First-principles data

Q: What does r2SCAN meta-GGA give for interfacial Pd in the Mo(110)/SiO2(0001) coincidence interface (crystalline SiO2, α-quartz structure, O-terminated) (one impurity atom per 1.19 nm², near-coincidence match of 17:6 surface cells, in-plane rotation 4.7°, misfit accommodated by straining SiO2 -0.9% and -4.3%) (remark: not checked against measurements; an idealized interface, with no sites tried inside the SiO2; the partner has distorted; the conductor would break within itself first; the fracture surfaces are metastable; the bare oxygen-rich face may have a lower form)?
A: The free-surface segregation energy from a substitutional site in bulk Mo (negative if bound) (solute on the Mo fracture surface) is -2.76 eV.

Q: What does r2SCAN meta-GGA give for Mg at the [1-10] Σ19 (116) symmetric tilt grain boundary in bcc Mo (solute concentration at the boundary of 1 atom/0.61 nm²) (remark: not checked against measurements)?
A: The free-surface segregation energy from a substitutional site in bulk Mo (negative if bound) (solute at its most stable site on either fracture surface) is -2.29 eV.